DFT results

Within r2SCAN, NiRh2Pt6 [C2/m] is found to have an energy of formation of -0.04 eV per atom.

Mg2ZrCu9 [R-3m] was studied in r2SCAN, where its energy of formation equals -0.10 eV per atom.